First-principles data

compound, symmetry, case, method, remark, result
amorphous Al2O3 with 7.2 OH per nm², -, "reaction O-H* + AlMe2(OiPr) → O-AlMe2* + iPrOH (AlMe2(OiPr) = isopropoxodimethylaluminium) at a full inhibitor layer of aniline (bound by aniline + OH* → C6H6N* + H2O; 4.5 per nm²), 1.11 nm² cell", ωB97M-V//r2SCAN+rVV10, not checked against measurements; a higher saddle may lie on the way; one patch of a glass that a learned potential made; the slab has a lower form, "transition-state energy relative to the separated reactants 1.85 eV; activation energy from the adsorbed state 2.46 eV; inhibitor-induced shift in transition-state energy (inhibited minus uninhibited surface, each at its best site) 4.18 eV"
aqueous Si(OH)₃-F + NH₃ reaction (Si-F cleavage), -, "3 additional explicit H₂O, etchant at 1 mol L⁻¹, associative reaction path", ωB97M-V/C-PCM//B3LYP-D4, this method missed its lab check; the change with temperature is unreliable, log10 of the per-bond transition state theory rate in s⁻¹ at 80 °C in 1 M etchant 0.1
uncovered (110) face of molybdenum, -, "surface Mo atom (bonded to 10 Mo, and to N of the adsorbate; 0.2 Å above the adsorbate-free surface's top heavy atom; one of 2 alike) beside intact adsorbed Ti(NMe2)4, coverage 0.89 × 10¹⁴ cm⁻²", RPBE ΔSCF on r2SCAN+rVV10 geometries, "its lab check passed, but had no case like this", "E_B(Mo 3d5/2) (E_F = 0, calibrated to one experimental line) 227.83 eV; ΔBE(Mo 3d5/2) vs. the substrate peak -0.07 eV"
near-interface Si dangling bond with three Si neighbours in Al:HfO₂/SiO₂/Si(001), -, "0.7 Å deep in Si, interface 4, bottom Si(001)/SiO₂ interface", r2SCAN, one site in one model; the same calculation in HSE06 failed its lab check, thermodynamic charge-state transition energy (0/-1) from the top of the silicon valence band 0.68 eV
a-InGaZnO (In:Ga:Zn = 3:1:2), -, "H atom (of a hydroxyl; nearest O at 0.985 and 1.86 Å; its O has Zn at 2.02 Å (which has 4 O), In at 2.24 Å (5 O)) at interstitial H (charge -1; as a hydroxyl; nearest metals Zn at 2.4 Å, Zn at 2.4 Å, Zn at 2.6 Å, In at 2.6 Å and In at 2.7 Å)", r2SCAN, "such values missed their lab check, which had only other elements; a learned potential made the glass; it may ionize in a larger cell; metals trap two of the electrons, and in HSE06 such forms are almost never as stable as charge +1", ²H quadrupolar coupling constant (C_Q) 0.240 MHz; EFG asymmetry parameter η 0.04
"(Mg, O)-codoped GaN in the layered hexagonal structure (buckling fixed at zero, 2.08% cation and 2.08% anion substitution, respectively)", -, "fully relaxed, single Ga₄₇MgN₄₇O SQS", r2SCAN, not checked against measurements, a-axis length 3.305 Å; lattice parameter c 4.741 Å
TiB₂, P6/mmm, "vacancy-assisted Al migration, substitutional on the Ti site, paired with a Ti vacancy, chemical potentials limited by the elemental phases or spontaneous vacancy formation, competing compounds neglected", RPBE on r2SCAN geometries, the same calculation in r2SCAN missed its lab check; may not be converged with the cell's size; diffusion in real samples may be far faster, Ti-rich activation energy for diffusion via equilibrium vacancies 10.21 eV; B-rich activation energy for diffusion via equilibrium vacancies 7.10 eV
clean (111) facet of Cu, -, "HfCl4 adsorbed on a full inhibitor layer of benzenethiol (bound by PhSH → C6H5S* + ½ H2; 5.4 per nm²), less one molecule per cell,, supercell area of 1.48 nm²", r2SCAN+rVV10, -, "shortest Hf–H distance between the molecule and an inhibitor (Hf in the molecule, H in the inhibitor) 3.01 Å; height of the precursor Hf atom above the topmost heavy atom of the undisturbed layer 3.4 Å; net Bader charge of the adsorbed molecule -0.01 e"
InGaZnO₄, P2/m, "Zn-on-Ga antisite defect (Zn_Ga), Ga and Zn ordered in rows, charge +1, spin 1, about Cs symmetry, nucleus: In with 6 O at 2.16 to 2.23 Å, 4.68 Å from the atom with the most spin", r2SCAN on HSE06 geometries, a mean over unlike nuclei or directions, C_Q(¹¹⁵In) 186 MHz; net unpaired spin inside the atomic Voronoi polyhedron -0.002 electrons
gaseous ScH2(OH)⁻, -, "doublet, anion of: dihydrido(hydroxo)scandium", ωB97X-D3(BJ), -, zero-point energy 0.535 eV; lowest harmonic frequency 139 cm-1; highest normal-mode frequency (harmonic) 3982 cm-1
polar orthorhombic (Pca21) Hf₀.₇₅Zr₀.₂₅O₂ with Ba on 3.12% of the cation sites and compensating vacancies on 1.56% of the O sites, -, "at zero stress, single quasirandom Hf₂₃Zr₈BaO₆₃ supercell without domain walls, tensor axes: 1 long axis, 3 along P (P = 0 in fluorite)", LDA, not checked against measurements, "piezoelectric charge coefficient (d33) -3.1 pm/V; piezoelectric charge coefficient (d31) -1.0 pm/V; piezoelectric charge coefficient (d32) -3.0 pm/V; piezoelectric charge coefficient (d15) -1.8 pm/V; piezoelectric charge coefficient (d24) 7.0 pm/V; d33,f piezo coefficient of a clamped thin film (c-axis direction) -4.42 pm/V"
amorphous oxide of Ga and Zn in the atomic ratio 2:1, -, "O atom (bonded to 1 Ga and 3 Zn; 2.83 Å from the defect) at an O vacancy holding one H (charge -1; as H on metal; the missing O was bonded to 2 Ga and 1 Zn; nearest metals Ga at 1.4 Å, Zn at 1.5 Å, Ga at 2.1 Å, Zn at 3.1 Å and Ga at 3.3 Å)", HSE06 on r2SCAN geometries, "such values missed their lab check; a learned potential made the glass; metals trap two of the electrons, and in HSE06 such forms are almost never as stable as charge +1", electric quadrupole coupling constant C_Q of the O-17 nucleus -2.04 MHz
amorphous SiO₂ with an areal fluorine density of 4.1 atoms/nm², -, "etch step (*O)SiF3 + COF2(g) → *OCOF + SiF4(g) (COF2 breaking the last Si-O back bond; once the site has reacted with 1 HF), at the Si atom initially coordinated to three F at 1.56, 1.57 and 1.57 Å and one O at 1.61 Å, breaking the 1.61 Å bond, 1.45 nm² supercell", rev-vdW-DF2//r2SCAN+rVV10, "r2SCAN+rVV10 missed its lab check on barriers; one patch of a glass that a learned potential made; one site of one small amorphous model; the surface is metastable, as it has a lower form", "activation barrier relative to the adsorbed reactants 1.27 eV; transition-state energy relative to the separated reactants 1.09 eV; E_a,rev (from adsorbed products) 1.73 eV; overall E_a (max. rise from any state to a later one, incl. desorption) 1.27 eV"
amorphous In-Ga-Zn oxide (In:Ga:Zn = 3:1:1), -, "In atom (with a share of the trapped electrons; neighbours O at 2.15 and 2.18 Å; nearest metal Zn at 2.85 Å; 1.23 Å from the defect) at an O vacancy (charge 0; the missing O was bonded to 1 In and 3 Zn; nearest metals In at 1.2 Å, Zn at 2.0 Å, Zn at 2.4 Å, Zn at 2.8 Å and Zn at 3.3 Å)", r2SCAN, "such values missed their lab check, which had only other elements; a learned potential made the glass; the sign means little, as η is near 1", C_Q(¹¹⁵In) 443 MHz; EFG asymmetry parameter η 0.94
isolated system of one neutral chromium atom and one neutral bismuth atom, -, "spin-polarized (unrestricted), lowest state found", scalar-relativistic r2SCAN, -, expectation value of the S² operator with the atoms 1.3 Å apart 8.78; expectation value of the S² operator with the atoms 1.4 Å apart 8.78; expectation value of the S² operator with the atoms 1.5 Å apart 8.91; expectation value of the S² operator with the atoms 1.6 Å apart 8.92; expectation value of the S² operator with the atoms 1.8 Å apart 4.37; expectation value of the S² operator with the atoms 2 Å apart 4.70
"substrate-free HfO₂ film 8 cation layers thick, cut parallel to the (110) plane of the monoclinic P21/c crystal", -, after adsorption of 3 HCl per 38 Å² on each of the two surfaces, r2SCAN+rVV10, not checked against measurements; some molecules are loosely bound and turn easily; sensitive to the arrangement of H, CN_eff (cation layer 7 from the higher-E_vac side) 6.8; CN_eff (cation layer 8 from the higher-E_vac side) 6.1
w-AlN:Y with Y at 16.7% of cation sites, -, "(0001) layer biaxially strained by +1%, one Al₄₀Y₈N₄₈ quasirandom cell, no configurational averaging", r2SCAN+rVV10, this method missed its lab check, electromechanical coupling factor kt² 12.1 %
SeH⁺ + Br + 2e⁻ channel in electron ionization of gaseous SeHBr, -, -, CCSD(T)//ωB97X-D3(BJ), not checked against measurements, thermodynamic threshold (T = 0 K) 11.78 eV
ionizing collision of an electron with a free MoOCl₃ molecule producing MoCl₃ + O⁺ + 2e, -, -, CCSD(T)//ωB97X-D3(BJ), not checked against measurements; some of this molecule's thresholds have a large triples correction, thermodynamic threshold (T = 0 K) 19.65 eV
"otherwise clean Si₀.₅Ge₀.₅(001)(2×1) of an unrelaxed epilayer lattice-locked to silicon, −2.0% biaxial strain", -, "reaction GeH2* → GeH* + H* (decomposition of an adsorbed fragment; the group's H moves to a surface Ge atom that is bonded to its site) bridging neighbouring atoms of two dimers in one row (Si and Si), surface supercell of 2.36 nm²", rev-vdW-DF2//r2SCAN+rVV10, "r2SCAN+rVV10 missed its lab check on barriers; a state with two lone dangling bonds may have a lower, spin-polarized form; one random arrangement of the alloy", activation energy 0.79 eV
Mn substituting for Ru at the coincidence interface of RuAl(110) with Ti-terminated TiN(111), -, "one solute atom per 1.64 nm², matched at 13:21 surface cells, rotated by 11.3°, TiN strained by 1.7% and -1.2%", r2SCAN, "this method missed its lab check; an idealized interface, with no sites tried inside the TiN; the conductor would break within itself first", "Rice-Wang strengthening energy per solute atom (positive = strengthening, negative = embrittling), solute remaining on the RuAl surface -0.66 eV; areal change in work of separation caused by the solute (negative if embrittling), solute on the RuAl fracture surface -0.06 J m-2"
c-Si, -, "substitutional Rh dopant (Rh_Si), charge 0, spin 1/2, about C3v symmetry, nucleus: Si with 4 Si at 2.35 to 2.36 Å, 6.06 Å from the atom with the most spin, mean of 3 alike", PBEsol on HSE06 geometries, sensitive to the k-mesh; the isotropic part lacks core polarization, isotropic hyperfine interaction with the ²⁹Si nucleus -30.7 MHz; ²⁹Si anisotropic hyperfine parameter b (with A∥ = a + 2b) -4.14 MHz
tetragonal (P42/nmc) Hf₀.₅Zr₀.₅O₂:Ga with Ga at a cation-site fraction of 12.5% and compensating V_O at an O-site fraction of 3.12%, -, "epitaxially strained to the (111) plane of the polar phase at +2% biaxial strain, in its own lowest-energy orientation, single Hf₁₄Zr₁₄Ga₄O₆₂ SQS", r2SCAN+rVV10, "not checked against measurements; the tetragonal cell is distorted, and is tetragonal only on average", mean high-frequency relative permittivity 4.73
loss of H⁺ from [Co(H₂O₂)(O₂)(H₂O)₄]⁺ to give [Co(HO₂)(O₂)(H₂O)₄] in water, -, "ligand, in any protonation state: peroxide", ωB97M-V/C-PCM//B3LYP-D4 with no outer waters and a literature proton hydration energy, "the same calculation in ωB97M-V/SMD missed its lab check; a ligand is largely a radical, so the oxidation state is only formal", acidity constant pK_a at 25 °C 3.1